compound, case, method, remark, result
hydroxylated (001) face of monoclinic-phase HfO2 bearing 7.6 bridging OH groups per square nanometer, "O atom (in C6H17HfN2O; bonded to H and Hf, and to Hf of the surface) of the adsorbed product of the step O-Hf(NEtMe)3* + H2O → O-Hf(NEtMe)2(OH)* + HNEtMe (earlier: Hf(NEtMe)4 binds at O-H and loses NEtMe as HNEtMe), surface concentration Γ = 0.95 nm⁻²", r²SCAN ΔSCF on r²SCAN+rVV10 geometries, "its lab check passed, but had no case like this; the product may have lower forms", BE(O 1s) relative to E_vac of the surface prior to adsorption (single-line experimental calibration) 536.93 eV; O 1s binding energy shift relative to the substrate peak 1.63 eV; initial-state contribution to the O 1s core-level shift relative to the substrate peak 0.56 eV; O 1s final-state shift vs. the substrate line 1.07 eV
amorphous Al2O3 surface with OH at an areal density of 7.2 nm⁻², "O atom (bonded to Mo) of intact adsorbed MoOCl4, surface concentration Γ = 0.90 nm⁻²", PBEsol ΔSCF on r²SCAN+rVV10 geometries, "its lab check passed, but had no case like this; one small patch, and a learned potential made the glass; the surface is metastable, as it has a lower form; less sure, as electrons probably drifted into a level that the hole pulls down", BE(O 1s) relative to E_vac of the surface prior to adsorption (single-line experimental calibration) 536.91 eV; O 1s binding energy shift relative to the substrate peak 0.87 eV